crystal  system  functional  remark  initial mean ICOHP of intact O–Zr backbonds, surface O later bonded to 1 added H [eV]  mean ICOHP per intact O–Zr back bond in the modified surface, surface O carrying 1 added H [eV]
HF/hydroxylated m-ZrO2(-111), θ(HF) = 4.5 nm⁻², bridging OH before adsorption 4.5 nm⁻²  1.33 nm² slab cell  r2SCAN+rVV10  a rebuilt layer, which a real surface needn't reach; from a provisional projection  -4.36  -2.85